DFT results

Task: estimate the HSE06 on r²SCAN geometries result for an O atom (bonded to 2 Ga and 1 Zn; 2.80 Å from the defect) at an O vacancy holding one H (charge -1; as H on metal; the missing O was bonded to 2 In and 2 Zn; nearest metals Zn at 1.7 Å, Zn at 1.9 Å, In at 2.7 Å, In at 2.7 Å and Ga at 3.2 Å) in a-InGaZnO4 (cooling rate 270 K/ps) (remark: such values missed their lab check; a learned potential made the glass; metals trap two of the electrons, and in HSE06 such forms are almost never as stable as charge +1; includes a lasting rearrangement of the glass).
Answer: NQCC C_Q for ¹⁷O 4.85 MHz